DFT results

Q: What does optB88-vdW//r2SCAN+rVV10 give for the reaction Mo(C6H6)2 → Mo(C6H6)* + C6H6 at a full inhibitor layer of acetylacetone (enol) (bound by Hacac + OH* → C5H7O2* + H2O; 3.6 per nm²) on amorphous Al2O3 with 7.2 OH per nm² (1.11 nm² cell) (remark: not checked against measurements; a structure isn't fully relaxed; one patch of a glass that a learned potential made; the slab has a lower form)?
A: The reaction energy from the separated reactants to the adsorbed products is 0.37 eV and the overall reaction energy, separated reactants to separated products is 1.02 eV.

Q: What does HISS give for two H trapped at one O vacancy in amorphous In–Ga–Zn–O with an In:Ga:Zn cation ratio of 4:2:3 (remark: a learned potential made the glass; not checked against measurements; in r2SCAN it would probably ionise first at some sites)?
A: The standard deviation of the minimum single-jump activation energy across sites (H hopping among metals, charge 0) is 0.50 eV.

Q: What does B3LYP-D4/C-PCM give for the second transition state in the aqueous cleavage of the Ge-Ge bond of Ge(GeH3)(OH)2-GeH3 (a cluster model of germanium) by HCl (3 further explicit waters, etchant at 1 mol/L, its parts already together, direct path with no adduct; at this point: 2 H transfers)?
A: The Ge–Ge distance to the leaving group is 4.199 Å and the magnitude of the imaginary vibrational frequency is 504 1/cm.

Q: What does r2SCAN+rVV10 give for an isolated slab of 6 cation layers cut parallel to the (001) plane of β-Ga₂O₃ (space group C2/m) (indexed on a 12.2 × 3.0 × 5.8 Å cell, 2×1 cell, with 1 H2O taken up on each face per 37 Å² cell) (remark: not checked against measurements; sensitive to the arrangement of H; the k-mesh can miss a band edge)?
A: The ionization energy averaged over both surfaces is 6.75 eV, the χ (mean of both faces) is 4.12 eV and the calculated energy band gap (counting any surface states) is 2.6 eV.